1-methoxy-2-methyl-2-propanol adsorbed on hydroxylated α-Al2O3(0001), with 15.3 bridging OH per nm², molecularly adsorbed at 0.73 per nm² | r2SCAN+rVV10 | d_min(H···O) of O-H···O hydrogen bonds, adsorbate H to acceptor: 1.69 Å | largest Δd(O-H) on adsorption: 0.026 Å | largest Δd(C-O) on adsorption: 0.011 Å
acetone adsorbed on Si(100)-(2×1), with one OH and one H on each dimer, and every OH on the same side of the row, coverage 0.85 per nm², intact | r2SCAN+rVV10 (remark: at best metastable, as a reacted form is lower in r2SCAN+rVV10) | shortest O-H···O hydrogen bond length, from surface H to acceptor O: 1.78 Å | largest Δd(C-O) on adsorption: 0.017 Å | maximum change in C–C bond length upon adsorption: -0.015 Å
XeF2 adsorbed on α-cristobalite SiO2(101) with 2.4 OSiMe3 and 2.4 OH per nm², coverage 0.61 per nm², intact | r2SCAN+rVV10 (remark: distant slab atoms move, so it may depend on the cell's size; one of several forms of this termination; at best metastable, as a reacted form is lower in r2SCAN+rVV10) | smallest H-acceptor separation among surface-donated O-H···F hydrogen bonds: 1.71 Å | largest Δd(Xe-F) on adsorption: 0.051 Å
SiMe3(NEt2) adsorbed on β-Si3N4(0001) with 6.0 NH2 and 6.0 NH per nm², coverage 0.67 per nm², intact | r2SCAN+rVV10 | shortest N-H···N hydrogen bond length, from surface H to acceptor N: 2.38 Å
Ta(NMe2)5 adsorbed on TiN(111), with a full layer of O in the places of the next N, and H on one O in three, molecularly adsorbed at 0.62 per nm² | r2SCAN+rVV10 (remark: an idealized termination; at best metastable, as a reacted form is lower in r2SCAN+rVV10) | smallest H-acceptor separation among surface-donated O-H···N hydrogen bonds: 1.88 Å | largest Δd(Ta-N) on adsorption: 0.062 Å | largest Δd(C-N) on adsorption: 0.027 Å | largest Δd(C-H) on adsorption: -0.010 Å
Si0.5Ge0.5(100)-(2×1) with Cl-capped dimers (one Cl per dimer atom) and adsorbed HCl, molecularly adsorbed at 0.82 per nm² | r2SCAN+rVV10 (remark: one random arrangement of the alloy) | d_min(H···Cl) of Cl-H···Cl hydrogen bonds, adsorbate H to acceptor: 2.53 Å | largest Δd(Cl-H) on adsorption: 0.007 Å
aniline adsorbed on 4H-SiC(0001), with one OH on each top Si atom, coverage 1.02 per nm², intact | r2SCAN+rVV10 (remark: an idealized termination) | smallest H-acceptor separation among surface-donated O-H···N hydrogen bonds: 1.81 Å | largest Δd(C-N) on adsorption: 0.010 Å
acetone adsorbed on hydroxylated anatase TiO2(001), with 4.7 terminal OH per nm², molecularly adsorbed at 0.78 per nm² | r2SCAN+rVV10 (remark: the real surface's reconstruction is left out; at best metastable, as a reacted form is lower in r2SCAN+rVV10) | shortest O-H···O hydrogen bond length, from surface H to acceptor O: 1.57 Å | largest Δd(C-O) on adsorption: 0.015 Å | maximum change in C–C bond length upon adsorption: -0.015 Å
hydroxylated rutile SnO2(110) with 4.7 terminal OH and 4.7 bridging OH per nm², with SiCl4 adsorbed, molecularly adsorbed at 0.78 per nm² | r2SCAN+rVV10 | smallest H-acceptor separation among surface-donated O-H···Cl hydrogen bonds: 2.56 Å | largest Δd(Si-Cl) on adsorption: 0.003 Å
NH3 on Ge(100)(2×1) with a single SH and a single H on each dimer, the SH groups aligned on one side of the row, molecularly adsorbed at 0.78 per nm² | r2SCAN+rVV10 | smallest H-acceptor separation among surface-donated S-H···N hydrogen bonds: 1.82 Å | largest Δd(N-H) on adsorption: 0.003 Å